## Al/P co-substituted Pca2₁ Hf0.5Zr0.5O2 (Al on 3.12% of cation sites, P on 3.12% of cation sites), zero pressure, one Hf15Zr15AlPO64 SQS
GGA-PBEsol results
εr^S (static, mean): 24.8
κ along the long axis a (static, fixed strain): 20.1
ε22^S (static): 27.0
ε33^S (static, polar axis c): 27.3

## (2×1)-reconstructed Si(100) surface with each dimer atom capped by a single H, band of the umbrella of CH3 bonded to C (6 modes per cell) at the reacting site after the step Si-H* + Mo(NtBu)2(NMe2)2 → Si-Mo(NtBu)2(NMe2)* + HNMe2, cell area 1.2 nm²
GGA-PBEsol results
remark: the product may have lower forms
harmonic vibrational frequency (intensity-weighted average): 1310 cm⁻¹